DFT results

Formula; Space group; Case; Functional; Remark; Result
Ga4NPAs2; Pmm2; -; HSE06; doubtful: the average over energy may be far from the value at the Fermi level itself, and can even change the other way; density of states within about 0.4 eV of the Fermi energy 0.017 states/eV per atom
CoPd; -; (0001)-oriented film, ≈8-Å-thick layer, film plane {111} in the underlying cubic frame; PBEsol+SOC; -; "density of states within about 0.2 eV of the Fermi energy 1.056 states/eV per atom; maximum spin magnetic moment on a single atom 1.833 μ_B; magnitude of the largest atomic orbital magnetic moment 0.114 μ_B"
HgZn2S2Te; Imm2; -; PET-MAD-S 1.6 (machine-learned potential); -; bulk elastic modulus 58 GPa
FrTl2Cl3; I4/mmm; -; PBEsol; -; electron band mass 0.52 m_e